Computed values

With PBEsol, we obtain for a neutral Zr-on-Ge antisite in ZrTiGeSi3 (space group C2221) (36-atom cell) a DOS within ~0.4 eV of EF of 0.413 states/eV per atom.
With r²SCAN, we obtain for La₂Ir₃NiP₄ (space group P4̄m2) a DOS within ~0.4 eV of EF of 0.526 states/eV per atom.
Calculations on LaIrIn₄ (space group Pmma) with PBEsol (remark: doubtful: the average over energy may be far from the value at the Fermi level itself, and can even change the other way) yield a DOS within ~0.4 eV of EF of 0.418 states/eV per atom.
With r2SCAN+rVV10, we obtain for substitutional iron on the hafnium site (15-fold site) in Hf₅Si₃ (space group P6₃/mcm) (1 in 20) a DOS within ~0.4 eV of EF of 0.474 states/eV per atom, a spin polarization around the Fermi energy of -4.69 %, a total spin magnetic moment of the cell of 3.21 μB and a highest spin moment of any atom of 3.050 μB.